We ran DFT-PBEsol on the CoCu (11-20) surface [R-3m] (4.9 Å thick layer) and found that its mean distance to the nearest neighbour is 2.362 Å, its distance between the film's outermost nuclei is 3.655 Å and its shortest distance between two atoms is 2.310 Å.
We ran DFT-PBEsol on the (110) surface of HfTiO4 [Pmc21] (3.6 Å film) and found that its mean distance to the nearest neighbour is 1.868 Å, its distance between the film's outermost nuclei is 2.510 Å and its shortest distance between two atoms is 1.829 Å.
We ran PBE+D3(BJ) on a freestanding sheet of skippenite (Bi2Se2Te) [R-3m] (2-layer-thick film) and found that its mean distance to the nearest neighbour is 2.943 Å, its height between the outermost atoms is 16.98 Å and its mean spacing of the layers is 9.692 Å.
When a (11-20) thin film of LiSn2As2 (ca. 8 Å thick, outermost tin exchanged for aluminum) is calculated with DFT-PBEsol, the mean distance to the nearest neighbour is 2.587 Å, the height between the outermost atoms is 6.421 Å and the distance from a replaced site to the nearest atom of the rest of the film is 2.468 Å.
We ran DFT-PBEsol on the (010) surface of Li2GaAlO4 [C2/m] (7.1 Å film) and found that its mean distance to the nearest neighbour is 1.896 Å, its distance between the film's outermost nuclei is 5.833 Å and its shortest distance between two atoms is 1.754 Å.
When the Sr3Hg2 (100) surface [P4/mbm] (4.6 Å thick layer) is calculated with DFT-PBE, the mean distance to the nearest neighbour is 3.304 Å, the distance between the film's outermost nuclei is 3.165 Å and the shortest distance between two atoms is 3.280 Å.
We ran DFT-PBE on the rock-salt LaSe (001) surface (15.3 Å thick layer) and found that its mean distance to the nearest neighbour is 2.998 Å, its distance between the film's outermost nuclei is 12.56 Å and its shortest distance between two atoms is 2.919 Å.
When the NbW2 (001) surface [I4/mmm] (19.4 Å thick layer) is calculated with DFT-PBE, the mean distance to the nearest neighbour is 2.736 Å, the distance between the film's outermost nuclei is 17.43 Å and the shortest distance between two atoms is 2.680 Å.
We ran DFT-PBE on the Nb2CTe (100) surface [Imm2] (8.0 Å thick layer) and found that its mean distance to the nearest neighbour is 2.307 Å, its distance between the film's outermost nuclei is 7.675 Å and its shortest distance between two atoms is 1.978 Å.
We ran DFT-r2SCAN on the TaTe4 (110) surface [P4/mcc] (18.4 Å thick layer) and found that its mean distance to the nearest neighbour is 2.855 Å, its distance between the film's outermost nuclei is 18.07 Å and its shortest distance between two atoms is 2.743 Å.
When a freestanding sheet of CdNiCl4 [C2/m] (1 layer thick) is calculated with rVV10, the mean distance to the nearest neighbour is 2.483 Å, the height between the outermost atoms is 2.879 Å, the lattice constant a is 3.662 Å and the lattice constant b is 6.471 Å.
We ran DFT-PBEsol on the hexagonal ZnSe (11-20) surface (11.9 Å thick layer) and found that its mean distance to the nearest neighbour is 2.402 Å, its distance between the film's outermost nuclei is 10.27 Å and its shortest distance between two atoms is 2.364 Å.
We ran DFT-PBE on the InAlO3 (11-20) surface [R3c] (10.4 Å thick layer) and found that its mean distance to the nearest neighbour is 1.926 Å, its distance between the film's outermost nuclei is 9.668 Å and its shortest distance between two atoms is 1.814 Å.
When a freestanding sheet of MnAsS3 is calculated with DFT-PBEsol (remark: not the ground state), the mean distance to the nearest neighbour is 2.321 Å, the height between the outermost atoms is 2.736 Å, the lattice constant a is 6.038 Å and the mean distance from As to its 4 nearest neighbours is 2.437 Å.
We ran DFT-PBE on the Si3C (11-20) surface [R3m] (3.4 Å thick layer) and found that its mean distance to the nearest neighbour is 1.915 Å, its distance between the film's outermost nuclei is 2.735 Å and its shortest distance between two atoms is 1.772 Å.
We ran DFT (LDA) on the LiZn (001) surface [Fd-3m] (7.4 Å thick layer) and found that its mean distance to the nearest neighbour is 2.547 Å, its distance between the film's outermost nuclei is 6.606 Å and its shortest distance between two atoms is 2.463 Å.
When a (001) thin film of ZrNi (ca. 8 Å thick, outermost nickel exchanged for silicon) is calculated with DFT-PBE, the mean distance to the nearest neighbour is 2.589 Å, the height between the outermost atoms is 6.259 Å and the distance from a replaced site to the nearest atom of the rest of the film is 2.531 Å.
We ran DFT-PBEsol on the α-cristobalite SiO2 (100) surface [P41212] (10.1 Å thick layer) and found that its mean distance to the nearest neighbour is 1.584 Å, its distance between the film's outermost nuclei is 9.255 Å and its shortest distance between two atoms is 1.531 Å.
We ran DFT-PBE on the TiNiSi2 (100) surface [Pmn21] (3.8 Å thick layer) and found that its mean distance to the nearest neighbour is 2.379 Å, its distance between the film's outermost nuclei is 2.293 Å and its shortest distance between two atoms is 2.292 Å.
We ran rev-vdW-DF2 on a freestanding sheet of orthorhombic GeSe (2-layer-thick film) and found that its mean distance to the nearest neighbour is 2.558 Å, its height between the outermost atoms is 8.144 Å and its mean spacing of the layers is 5.552 Å.
When the RbRu2Ge2 (010) surface [Fddd] (5.3 Å thick layer) is calculated with DFT-PBE, the mean distance to the nearest neighbour is 2.649 Å, the distance between the film's outermost nuclei is 4.713 Å and the shortest distance between two atoms is 2.389 Å.
When a freestanding sheet of Ge2SSe [P21/m] (1 layer thick) is calculated with rev-vdW-DF2, the mean distance to the nearest neighbour is 2.468 Å, the height between the outermost atoms is 2.504 Å, the lattice constant a is 3.830 Å and the lattice constant b is 4.292 Å.
When a (001) thin film of Cr (ca. 10 Å thick, outermost chromium exchanged for nickel) is calculated with DFT-PBE (remark: doubtful), the mean distance to the nearest neighbour is 2.447 Å, the height between the outermost atoms is 8.410 Å and the distance from a replaced site to the nearest atom of the rest of the film is 2.443 Å.
When the NiSb2 (010) surface [Pnnm] (6.4 Å thick layer) is calculated with DFT-PBE, the mean distance to the nearest neighbour is 2.517 Å, the distance between the film's outermost nuclei is 4.790 Å and the shortest distance between two atoms is 2.508 Å.